Calculated properties

compound	symmetry	case	theory	cutoff frequency for 50% of the phonon heat transport in 100 nm grains [cm⁻¹]	cutoff frequency for 90% of the phonon heat transport in 100 nm grains [cm⁻¹]
Sr2LaIrO6	R-3, #148	evaluated at temperature T = 300 K	r²SCAN	69	316
Ca2CoF6	P21/c, #14	evaluated at temperature T = 300 K	r2SCAN+U	64	266
petedunnite (CaZnSi2O6)	-	evaluated at temperature T = 600 K	r²SCAN	115	529
CoTi2O2(PO4)2	P21/c, #14	evaluated at temperature T = 300 K	r2SCAN+U	87	314
RhSiTe3	R-3, #148	evaluated at temperature T = 300 K	r2SCAN+rVV10	54	93
La4SiO8	Pnma	at 600 K	r²SCAN	66	318
MgFeGaO4	Imma, #74	evaluated at temperature T = 600 K	r2SCAN+U	92	256
CaMg3Si4O12	C2	at 600 K	r²SCAN	108	452
BaAu2SiTe4	I222	at 300 K	r2SCAN+rVV10	29	74
Mg2B24C	P-4n2	at 300 K	r²SCAN	228	438
PbAc3Ga5O14	P321	at 600 K	r²SCAN	54	405
lutetium nickelate perovskite	P21/c, #14	evaluated at temperature T = 300 K	r2SCAN+U	74	273